Crystal	Symmetry	System	Theory	Remark	Result
ordered Hf0.5Zr0.5O2	No. 7	F-Ta pair (F_O–Ta_Hf), an ordered alloy	PBE0	-	complex binding energy (positive if bound) for (F_O-Ta_Hf) (q = +2) formed from F_O (q = +1) + Ta_Hf (q = +1) -0.25 eV; complex binding energy (positive if bound) for (F_O-Ta_Hf) (q = +1) formed from F_O (q = +1) + Ta_Hf (q = 0) -0.03 eV
VF5	No. 62	(001) surface plane, a half-occupied layer of F termination above F, from the bulk band edges	r2SCAN+rVV10	-	electron affinity (EA) 7.6 eV
C8H24Cl4N2Pb	Cmc21	(100) surface, ending in H over 2 H, C and C	r2SCAN+rVV10	-	E_surf 0.1 J/m^2
sinoite (Si2N2O)	-	C-vacancy pair (C_N–v_N)	PBE0	C_N–v_N(0) can rearrange into a lower defect; C_N–v_N can rearrange into a lower defect; v_N can rearrange into a lower defect	complex binding energy (positive if bound) for (C_N-v_N) (q = 0) formed from C_N (q = -1) + v_N (q = +1) 1.35 eV
Ba5Pt2O9	P321	interstitial H	DD-RSH-CAM	-	charge-state transition level (+/0) referenced to the VBM 2.80 eV; charge-state transition level (+/0) under the CBM 2.24 eV; charge-state transition level (0/-) referenced to the VBM 2.86 eV; charge-state transition level (0/-) under the CBM 2.19 eV
SrZn2F6	No. 162	(10-11) surface plane, F termination above F and Zn, from the bulk band edges	DFT (r2SCAN)	-	ionization potential 8.1 eV
4H-SnS2	-	S-site N (N_S), site 2b at 1/3 2/3 0.38, in the growth that favours it most	r2SCAN+rVV10 with HSE06 band edges	-	formation energy at the VBM for charge state +1 2.23 eV; formation energy at the VBM for charge state 0 3.20 eV; formation energy at the VBM for charge state -1 4.57 eV
WO(P2O7)	No. 12	O-site N (N_O), site 4i at 0.37 0 0.19	hybrid DFT (HSE06)	-	charge-state transition level (+/0) referenced to the VBM 0.54 eV; charge-state transition level (+/0) under the CBM 3.05 eV; charge-state transition level (0/-) referenced to the VBM 1.57 eV; charge-state transition level (0/-) under the CBM 2.02 eV
TaCo2B	P21/c	(011) surface, ending in B over Co	DFT (r2SCAN)	-	out-of-plane displacement of outer boron atoms (positive away from the slab centre) -0.21 angstrom
Ba7SnBi2O2	I4/mmm	(103) surface, ending in half a plane of Sn over Ba	r2SCAN+rVV10	-	out-of-plane displacement of outer tin atoms (positive away from the slab centre) -0.48 angstrom
Ca4MgSi2N6	Fddd	N vacancy, site 16f at 0.12 0.49 0.12	hybrid DFT (HSE06)	-	charge-state transition level (3+/2+) referenced to the VBM 0.33 eV; charge-state transition level (3+/2+) under the CBM 3.31 eV; charge-state transition level (2+/+) referenced to the VBM 0.61 eV; charge-state transition level (2+/+) under the CBM 3.04 eV; charge-state transition level (+/0) referenced to the VBM 2.67 eV; charge-state transition level (+/0) under the CBM 0.98 eV
In2Ti2O7	No. 12	O vacancy defect (v_O), site 2c at 0 0 0.5	r2SCAN with HSE06 band edges	further charges may be stable	PL FWHM (300 K, hole capture, initial charge 0) 0.66 eV
GeS2	No. 122	Ge-site Co (Co_Ge)	r2SCAN with HSE06 band edges	-	charge-state transition level (+/0) referenced to the VBM 0.54 eV; charge-state transition level (+/0) under the CBM 3.17 eV; charge-state transition level (0/-) referenced to the VBM 1.34 eV; charge-state transition level (0/-) under the CBM 2.36 eV; charge-state transition level (-/2-) referenced to the VBM 2.42 eV; charge-state transition level (-/2-) under the CBM 1.28 eV
ferroelectric orthorhombic HfO2	-	Sc-Y pair (Sc_Hf–Y_Hf)	PBE0	the host may rearrange around Sc_Hf–Y_Hf(0)	charge-state transition level (0/2-) referenced to the VBM 1.40 eV
Rh2O3(II)-type In2O3	-	In-site Zr (Zr_In)	hybrid DFT (HSE06)	-	charge-state transition level (+/0) referenced to the VBM 2.46 eV; charge-state transition level (+/0) under the CBM 0.01 eV
wurtzite ZnO	No. 186	Sn-H pair (Sn_Zn–H_i)	hybrid DFT (HSE06)	Sn_Zn–H_i(+3) is lower with its parts further apart	complex binding energy (positive if bound) for Fermi level at the valence band maximum -1.01 eV; complex binding energy (positive if bound) for Fermi level in the middle of the gap -1.01 eV